C8H10N2 (P21/c), at 8 GPa
functional: r2SCAN
remark: doubtful
mean electron effective mass: 1.29 m_e

trigonal KNaPH (P3m1), +1.5% uniaxial strain parallel to [11-20]
functional: AM05
mean electron effective mass: 0.27 m_e